Computed values

r2SCAN+rVV10 gives a surface Mo atom (bonded to H and 10 Mo; level with the adsorbate-free surface's top heavy atom; one of 2 alike) beside the adsorbed product of the step SiH4 → SiH3* + H* on bare Mo(110) (coverage 0.89 per nm²) (remark: the product may have lower forms) an interatomic distance between bonded Mo and H atoms of 2.04 Å, a smallest bonded Mo–Mo distance of 2.67 Å and a Mo-Mo bond length (max) of 3.15 Å.